Computed values

DD-PBE0 on HSE06 geometries gives Cl on O's site next to Mg on Zr's site in monoclinic ZrO2 (P21/c) (charge -2, spin 1/2, on the O site with 3 Zr at a mean 2.09 Å, about C1 symmetry, nucleus: Zr with 7 O at 2.03 to 2.28 Å, 3.98 Å from the atom with the most spin) (remark: hardly checked against measurements for such a metal; much of the isotropic part may be the PAW potential's error; the isotropic part is numerically unsure by about 3 MHz; the orbital term is left out, and may be large; the isotropic part lacks core polarization) an isotropic hyperfine parameter a for zirconium-91 of 5.51 MHz.